Q: What does r²SCAN+rVV10 on rescaled r²SCAN geometries give for C in an interstitial position in ditantalum nitride in P-31m, No. 162 (C takes a site of N and pushes that atom out, under 1 bar each of CH4 and H2, if no compound forms) (remark: not checked against measurements; the lowest interstitial has a host atom off its site, which may take a high barrier to reach; in the undisturbed crystal it would dissolve less, bind to vacancies more strongly and perhaps move faster; beyond the dilute limit, so only a formal value)?
A: The log10 of the carbon solubility (atoms per host atom) at 100 °C is -1.1, the log10 of the carbon solubility (atoms per host atom) at 400 °C is 1.7 and the log10 of the carbon solubility (atoms per host atom) at 800 °C is 3.3.